Calculations on a lead-on-magnesium substitution in magnesium titanium carbide MgTi3C in Pm-3m, no. 221 (1 of 7 replaced) with r2SCAN+SOC (remark: doubtful: it includes the strain energy of another functional's geometry) yield a substitution energy of -1.13 eV.
With r2SCAN+SOC, we obtain for the (10-11) face of Sc-Hf-Al compound Sc4HfAl2 in R-3m, no. 166 (12.3 Å thick film) (remark: doubtful: it includes the strain energy of another functional's geometry) a surface energy per unit area of 1.49 J/m2.
Calculations on the (11-20) surface of PtPdNi2 in R3m (4.0 Å film) with r2SCAN meta-GGA yield a total magnetic moment per atom of 0.69 Bohr magnetons per atom.
Calculations on the (001) face of yttrium molybdenum nitride YMoN3 in C2/c, no. 15 (5.8 Å thick film) with HISS+SOC yield a CBM depth below vacuum of 3.36 eV.
Calculations on a neutral vacancy on the silicon sublattice (site 9 of 9) in Ge4Si9C in Cm, no. 8 (28-atom host supercell, chemical potentials taken from the elemental phases) with DFT (PBEsol) yield a formation energy E_f of 2.79 eV.
With DFT (PBEsol), we obtain for Cu2CdGeS3Se in Cm, no. 8 (remark: without LO-TO splitting) a maximum zone-center phonon frequency (no LO-TO splitting) of 359 cm⁻¹.
With r2SCAN meta-GGA, we obtain for the Mn2SbVO6 (010) surface in P2_1/c, no. 14 (5.4 Å thick film) (remark: not the ground state) a CBM depth below vacuum of 4.20 eV.
Calculations on Cd substituting for La in La2CuO4 in Cmce (1 in 8) with HISS yield a D(E) averaged from about 0.4 eV below to about 0.4 eV above E_F of 0.108 states/eV per atom.
Calculations on the (11-20) face of Ba-Ag-Cu compound Ba2AgCu in R3m, no. 160 (4.6 Å thick film) with r2SCAN meta-GGA yield a surface energy per unit area of 0.52 J/m2.
Calculations on the titanium cobalt germanide TiCoGe in P6_3mc, no. 186 with DFT-LDA (remark: doubtful: it includes the strain energy of another functional's geometry) yield a formation energy per atom of -0.64 eV/atom.
Calculations on a sheet of alpha-MgCl2 in R-3m (1 layer) with PET-OMat-S+D3(BJ) (machine-learned potential) yield a formation energy per atom of -2.11 eV/atom.
With optB86b-vdW, we obtain for the Ba-Cu-Zn compound Ba4CuZn in P4/mmm, no. 123 (remark: doubtful: it includes the strain energy of another functional's geometry) a formation energy per atom of -0.08 eV/atom.
With HISS, we obtain for the zirconium titanium carbide Zr5TiC6 in C2/m, no. 12 a calculated VBM–CBM gap of 0.00 eV.
Calculations on a neutral vacancy on the nitrogen sublattice (next to 3 Nb and 3 V) in Nb3V2C2N3 in P3m1, no. 156 (40-atom host supercell) with DFT (PBEsol) yield a D(E) averaged from about 0.4 eV below to about 0.4 eV above E_F of 0.518 states/eV per atom.
Calculations on the (010) face of scandium silver tin sulfide Sc2Ag2SnS6 in C2/m, no. 12 (5.6 Å thick film) with r2SCAN meta-GGA yield a CBM depth below vacuum of 3.91 eV.
With r2SCAN+D3(BJ), we obtain for Rb2MgClBr3 in Immm, no. 71 a m_e* of 0.37 m0.
Calculations on a neutral Ru vacancy (site 4 of 4) in TaNbRu4Rh2 in Pmm2 (32-atom cell) with r2SCAN+SOC yield a D(E) averaged from about 0.4 eV below to about 0.4 eV above E_F of 0.915 states/eV per atom.
Calculations on the (100) face of calcium magnesium antimonide CaMgSb2 in Pmmn, no. 59 (4.4 Å thick film) with DFT (PBEsol) yield a calculated minimum direct band gap of 0.395 eV.
Calculations on the (101) face of mercury sulfide HgS in P4_2/mnm, no. 136 (14.4 Å thick film) with r2SCAN meta-GGA yield a surface energy per unit area of 0.00 J/m2.
With DFT (PBEsol), we obtain for the (001) face of Pd-Ni compound PdNi4 in C2/m, no. 12 (5.3 Å thick film) a surface energy per unit area of 2.78 J/m2.
Calculations on a neutral vacancy on the gold sublattice (10-fold site) in Au-Cu compound Au6Cu in P4/mmm, no. 123 (in the copper-rich limit, using a cell of 28 atoms) with DFT (PBEsol) yield a formation energy E_f of 1.13 eV.
Calculations on Hg substituting for In in α′-Ag3In in Pm-3m (1 in 8) with DFT-LDA (remark: doubtful: it includes the strain energy of another functional's geometry) yield a substitution energy of 0.15 eV.
With r2SCAN meta-GGA, we obtain for the Ba2Zn2SiSn (11-20) surface in P-6m2, no. 187 (9.0 Å thick film) a mean nearest-neighbour distance of 2.753 angstrom, a film thickness t from the outermost nuclear positions of 7.353 angstrom and a minimum distance between any two atoms of 2.377 angstrom.
With r2SCAN meta-GGA, we obtain for the cesium palladium hydride Cs2PdH4 in I4/mmm, no. 139 a cell volume per atom of 24.8 A^3/atom.